GGA-PBE gives LiPd2Tl (I4/mmm) a unit-cell edge length a of 4.195 Å, a cell parameter along the c axis of 7.552 Å, a density ρ of 10.60 g/cm^3 and a mean distance to the closest neighbouring atom of 2.822 Å. In experiments on it, a = 4.137, c = 7.318 Å (ternary variant of Al3Ti type).